RuPt2Al4 (R-3m, #166), under uniaxial strain of -1% in the [0001] direction; PET-OMAD-S (machine-learned potential); strain energy per atom 1.096 meV per atom; σ (uniaxial, tension positive) -2.414 GPa
GaGeTe (C2/m, #12), under uniaxial strain of +2.25% in the [100] direction; BEEF-vdW; volume 30.6 A^3/atom
Sn2CAs4 (Aea2, #41); PBEsol; bulk elastic modulus 22 GPa
MgK2ZnF6 (Fm-3m, #225); rSCAN; theoretical lowest direct band-gap energy E_dir 6.541 eV
Au2GeSSe2 (Imm2); optB88-vdW; density of states within about 0.2 eV of the Fermi energy 0.404 states/eV per atom
Ra2LaSbO6 (R-3, #148), under uniaxial strain of +0.75% in the [11-20] direction; r2SCAN; low-frequency dielectric constant 24.4
PdNiCuIn (I-4m2, #119); PBEsol; Debye temperature (elastic) 315.2 K
CuAuV2O6 (R3, #146); BLYP; electron effective mass 2.51 m_e
Co2LiSn (Fm-3m); HSE06 (remark: doubtful: a missing or small moment may come from starting with too little spin, or none; without LO-TO splitting); maximum zone-center phonon frequency (no LO-TO splitting) 441 cm^-1
PoGa2Te4 (I4/m); LDA (remark: doubtful); directional harmonic mean hole mass ⟨1/mh*⟩⁻¹ 0.393 m_e
W2GaC (P63/mmc, #194), at 6 gigapascals; MS-PBEl; volume 12.8 A^3/atom
ordered CdSe0.6Te0.4 (R3m, #160), under uniaxial strain of +1.5% in the [0001] direction; bond-order (force field); volume 30.2 A^3/atom